Q: What does rev-vdW-DF2 give for the band of the twist of CH2 bonded to C and O (one mode per cell) at the reacting site after the step O-H* + SiMe3(OEt) → O-SiMe2(OEt)* + CH4 on amorphous SiO2 slab bearing 4.1 OH per square nanometer of surface (A_cell = 1.5 nm²) (remark: not checked against measurements; one small patch, and a learned potential made the glass; the product may have lower forms)?
A: The infrared band strength per cell for out-of-plane polarisation is 3.5 km/mol.

Q: What does PBEsol give for the band of the bend of SiH bonded to three Si (8 modes per cell) beside the reacting site before the step SnCl4(g) → SnCl3* + Cl* (at two bonded surface atoms (bare Si and bare Si)) on Si(110) covered with hydrogen except at the reacting site (A_cell = 1.3 nm²) (remark: not checked against measurements; rough, from few k-points)?
A: The in-plane infrared intensity I_x + I_y per cell is 2200 km/mol.